Simulation summary

1. In$_{2}$AuNi, (11$\bar{2}$0)-oriented slab, around 8 angstroms thick, outermost indium swapped out for silver: HSE06 density of states within about 0.2 eV of the Fermi energy 0.304 states/eV per atom
2. monoclinic PdTeO$_{3}$ (space group P2$_{1}$/m): r2SCAN direction-averaged hole mass m$_{h}$ (harmonic mean) 1.554 m0
3. monoclinic AlFrPo$_{2}$ (space group C2/c): HSE12 calculated smallest direct gap 2.428 eV
4. tetragonal PtCo$_{2}$Ir(100) slab (space group P4/nmm), 3.7 Å slab: PBEsol mean nearest-neighbour distance 2.413 angstrom, slab thickness between the outermost nuclei 1.944 angstrom, minimum nearest-neighbour distance 2.343 angstrom
5. tetragonal ordered In$_{0.5}$Ga$_{0.25}$Al$_{0.25}$N (space group I$\bar{4}$), point defect Cd$_{In}$ (site 1 of 2), 25% Cd doping: HSE06 calculated maximum bandgap in the neighbourhood of the Fermi energy 0.927 eV, calculated energy gap between occupied and unoccupied states 0.059 eV, net μ$_{spin}$ per cell 0.999 μ_B, highest spin moment of any atom 0.273 μ_B
6. hexagonal Co$_{6}$NbTi (space group P$\bar{6}$m2), point defect Sn$_{Nb}$, 1 out of 6: r2SCAN density of states within about 0.4 eV of the Fermi energy 1.096 states/eV per atom
7. tetragonal W$_{3}$V$_{3}$N$_{4}$(110) slab (space group P4mm), 8.2 Å slab: HSE06 (remark: doubtful: it includes the strain energy of another functional's geometry) surface energy σ 1.8 J/m2
8. tetragonal MnMoNbTa (space group P4mm): MS0 (remark: doubtful: it includes the strain energy of another functional's geometry) enthalpy of formation -0.2 eV/atom
9. orthorhombic Al$_{2}$CoHf(001) slab (space group Cmcm), 6.6 Å slab: mBEEF density of states within about 0.2 eV of the Fermi energy 0.699 states/eV per atom
10. tetragonal In$_{4}$ScY$_{3}$(110) slab (space group P4/mmm), 12.9 Å slab: r2SCAN surface energy σ 0.9 J/m2
11. CaCu2P2 (space group I4/mmm), Cl substituting for P, 1 in 18: r2SCAN lattice constant a 3.954 angstrom, c 10.23 angstrom, mean distance between the dopant and its 5 nearest neighbours 2.726 angstrom, atomic volume change ΔΩ/Ω$_{0}$ 2.957 %
12. Sn$_{3}$Yb, (111)-oriented slab, around 11 angstroms thick, outermost tin swapped out for lead: PBEsol mean nearest-neighbour distance 3.203 angstrom, out-of-plane distance between the outermost atoms 8.244 angstrom, shortest interatomic distance between a substituted site and the remainder of the film 3.283 angstrom
13. tetragonal AuCoBaP(100) slab (space group P4/nmm), 5.7 Å slab: BEEF-vdW (remark: doubtful: it includes the strain energy of another functional's geometry) surface energy σ 0.8 J/m2
14. orthorhombic Pt$_{5}$Co$_{4}$Fe (space group Pmmm): r2SCAN-L density of states within about 0.4 eV of the Fermi energy 0.924 states/eV per atom, spin polarisation near the Fermi level -57.77 %, highest spin moment of any atom 3.002 μ_B
15. trigonal AgScS$_{2}$ (space group P3m1): HSE06 cell volume per atom 21 Å³ per atom
16. monoclinic Zn$_{6}$Ca$_{5}$Sr (space group C2/m), point defect V$_{Zn}^{0}$ (next to 7 Ca, 1 Sr and 6 Zn), calculated in a cell of 36 atoms: r2SCAN mean radial shift ⟨Δr⟩ of the defect's first neighbours (negative if inward) 0.035 angstrom, largest displacement of a host atom 0.091 angstrom
17. tetragonal Pd$_{4}$ZrCa$_{3}$ (space group P4/mmm): PBEsol enthalpy of formation -0.6 eV/atom
18. Mn4GaC2As (space group P-6m2), (11-20) surface, 4.4 Å film: LDA density of states within about 0.2 eV of the Fermi energy 0.781 states/eV per atom, spin polarisation near the Fermi level -22.94 %, highest spin moment of any atom 2.570 μ_B
19. monoclinic ZnHgCd$_{4}$Te$_{6}$ (space group Cm), point defect Zn$_{Cd}^{0}$ (site 2 of 4), 36-atom supercell, elemental reference states: BLYP (remark: doubtful: it includes the strain energy of another functional's geometry) defect formation enthalpy ΔH$_{f}$ -0.3 eV
20. triclinic CuAg$_{2}$AsO$_{4}$ (space group P1), point defect Cd$_{Cu}$, 20% Cd doping: PBEsol calculated energy gap between occupied and unoccupied states 0.000 eV
21. Ti3Ru8Al5 (space group I4mm): r2SCAN+rVV10 density of states within about 0.4 eV of the Fermi energy 0.645 states/eV per atom
22. BaNiO2 (space group P3121): PBEsol magnetization M 0.5 μB per atom
23. cubic BiCu$_{6}$O$_{8}$ (space group Fm$\bar{3}$m), point defect Cu$_{i}^{0}$, calculated in a cell of 30 atoms: PBEsol density of states within about 0.4 eV of the Fermi energy 0.587 states/eV per atom
24. orthorhombic SnCr$_{4}$Nb$_{4}$ (space group Imm2): PET-OMat-S (machine-learned potential) cell volume per atom 16 Å³ per atom